DFT results

crystal, symmetry, method, mean distance from C to its 4 nearest neighbours [Å]
Si2GeC, Cm, DFT-r2SCAN, 2.008